* W3Te4Se2 [P3m1]: r2SCAN+rVV10 cell volume per atom 25 Å³ per atom
* ordered GeSe$_{0.5}$S$_{1.5}$ [Cm, monoclinic]: r2SCAN+rVV10 average self-force constant of Ge 262 N/m, average self-force constant of Se 136 N/m, average self-force constant of S 150 N/m
* CaMnSn intermetallic [P4/nmm, tetragonal]: DFT-r2SCAN (remark: may be too low, without LO-TO splitting) maximum phonon wavenumber 211 cm^-1
* spinel ZnSc$_{2}$Se$_{4}$, electron carriers: r2SCAN + SOC (remark: The undoped crystal's own electrons and holes change the coefficient by 10 μV/K or more up to 10¹⁸ per cm³ at 600 K and up to 10¹⁹ at 900 K, and the second set's often at heavier doping and lower temperature too. Those values hang on the gap, and on giving electrons and holes the same relaxation time. r2SCAN usually makes a gap too narrow. HSE06 gives these bands a gap of 0.85 eV) thermopower S with 1e+18 carriers/cm³ at 900 K -110 uV/K, thermopower S with 1e+19 carriers/cm³ at 900 K -222 uV/K, thermopower S with 1e+20 carriers/cm³ at 900 K -117 uV/K